Computed values

Crystal	Space group	System	Functional	Theoretical band gap [eV]
cubic calcium lanthanum selenide (CaLa₂Se₄)	Fd-3m, cubic	cell parameters taken from SrLa₂Se₄	DFT-HSE06	3.16
trigonal GaAl₃SrBaO₈	P3, trigonal	-	DFT-PBEsol	3.93